Calculated properties

We ran DFT (r2SCAN) on La2ScAlO6 (lanthanum scandium aluminum oxide) (P4/mmm) and found that its E_form is -3.6 eV per atom.
We ran DFT (PBEsol) on Li2TaNbO6 (R3) and found that its calculated minimum direct energy gap is 4.067 eV.
We ran MACE-MPA-0 (machine-learned potential) on SnGeS2Se2 (P-3m1) (remark: doubtful: it includes the strain energy of another functional's geometry) and found that its E_form is -0.2 eV per atom.
When Cd4HgTe5 (cadmium mercury telluride) (Imm2) is calculated with SevenNet-l3i5 (machine-learned potential), the volume is 37 Å3/atom.
We ran DFT (r2SCAN) on Sc3In2N5 (scandium indium nitride) (I4/mmm) and found that its volume is 12 Å3/atom.
When MgCdS2 (P3m1) is calculated with DFT (PBEsol), the calculated band-gap energy is 1.7 eV.
When Tl2Ga2SeTe3 (Pma2) is calculated with DFT (PBE), the E_form is -0.4 eV per atom.
When BeCd3S2Se2 (P3m1) (+0.5% biaxial strain in the (11-20) plane) is calculated with DFT (PBE), the mh* (harmonic average over directions) is 0.378 m₀.
When PbGe (lead germanide) (F-43m) is calculated with DFT (r2SCAN), the volume is 32 Å3/atom.
When the Nb-V-Ga compound NbVGa6 (C2/m) is calculated with PET-MAD-S 1.6 (machine-learned potential), the VRH shear modulus G is 75.97 GPa and the isotropic Young's modulus in the Voigt–Reuss–Hill (VRH) scheme is 187.0 GPa.
When Sc2AlBiO6 (scandium aluminum bismuth oxide) (R3) (+2% biaxial strain in the (0001) plane) is calculated with DFT (PBEsol), the E_strain is 10.06 meV atom⁻¹ and the mean in-plane stress (negative in compression) is 7.048 GPa.
We ran DFT (LDA) on AlB5N6 (Amm2) (at 1.5 GPa) and found that its effective mass of electrons is 0.54 m₀.
When B3 AlP (-2% biaxial strain in the (001) plane) is calculated with DFT (PBEsol), the volume is 20 Å3/atom.
We ran PET-OMat-S (machine-learned potential) on NbCoSi (niobium cobalt silicide) (P-62m) and found that its E_form is -0.6 eV per atom.
When PbHgSe2 (P3m1) is calculated with TASK, the effective mass of electrons is 0.36 m₀.
When Ti3W2Si3 (P63/mcm) is calculated with MACE-MPA-0 (machine-learned potential), the VRH shear modulus G is 110.8 GPa, the isotropic Young's modulus in the Voigt–Reuss–Hill (VRH) scheme is 280.6 GPa, the elastic stiffness constant C11 is 387.9 GPa, the elastic stiffness constant C12 is 136.6 GPa, the elastic stiffness constant C13 is 74.01 GPa and the elastic stiffness constant C33 is 456.0 GPa.
We ran DFT (PBEsol) on TaMoSe3S (P3m1) (remark: doubtful: it includes the strain energy of another functional's geometry) and found that its E_form is -0.8 eV per atom.
When PbSi4C5 (R3m) is calculated with GFN1-xTB (tight binding), the Debye temperature derived from elastic moduli is 672.9 K.
When antiperovskite Cr3GaN is calculated with DFT (r2SCAN) (remark: without LO-TO splitting), the highest-frequency Γ mode without LO–TO splitting is 696 1/cm.
When Gd3Ni7B2 (gadolinium nickel boride) (P63/mmc) is calculated with PBE+U, the calculated band gap on the k-point mesh, which may exceed the true gap (0 if below 0.1 eV) is 0.00 eV.
We ran PET-MAD-S 1.6 (machine-learned potential) on CuTa (Cmcm) (remark: doubtful: it relaxed to a cell whose proportions differ from the given one's by over 8%) and found that its softest optical mode frequency at q = 0 (negative if unstable) is 105.6 1/cm.
We ran DFT (PBE) on AgPt2BiO4 (silver platinum bismuth oxide) (I4/mmm) and found that its volume is 15 Å3/atom.
We ran DFT (PBEsol) on Ge2SeTe (P4/mmm) (at 1 GPa) and found that its calculated band-gap energy is 0.0 eV.
We ran PBE+D3(BJ) on Ba8P4OH2 (I4/mmm) (on the lattice of Ba8As4OH2) and found that its calculated band-gap energy is 0.7 eV.
When Sc2GeSiO7 (Cm) (-1.5% biaxial strain in the (001) plane) is calculated with DFT (PBEsol), the E_strain is 3.394 meV atom⁻¹ and the mean in-plane stress (negative in compression) is -2.820 GPa.
We ran DFT (r2SCAN) on the Co-Ag-Al compound CoAgAl2 (P4/mmm) and found that its electronic density of states near the Fermi level (within about 0.2 eV) is 0.229 states/eV per atom, its spin polarisation in the vicinity of the Fermi level is 22.76 % and its max. atomic spin moment ms is 0.709 μB.
When Sr2ZrTiO6 (strontium zirconium titanium oxide) (P4/mmm) (at 2 GPa) is calculated with DFT (PBEsol), the volume is 13 Å3/atom.
When PbCrSi (lead chromium silicide) (C2) is calculated with DFT (PBEsol), the E_form is 0.3 eV per atom.
When the Fe-Co-Ni compound Fe2CoNi2 (I4mm) (-3.6% uniaxial strain along [001], other dimensions held) is calculated with DFT (PBEsol), the total magnetic moment per atom is 1.5 μB per atom.
We ran DFT (PBE) on NaLaZr2O6 (sodium lanthanum zirconium oxide) (P4/mmm) (at 2 GPa) and found that its relative change in volume ΔV/V0 is -1.240 %.
We ran DFT (PBE) on the Cu-Bi compound Cu3Bi2 (P-3m1) and found that its volume is 22 Å3/atom.
When TaTiN2 (tantalum titanium nitride) (P-6) (+0.75% biaxial strain in the (0001) plane) is calculated with DFT (PBE), the calculated band-gap energy is 0.0 eV.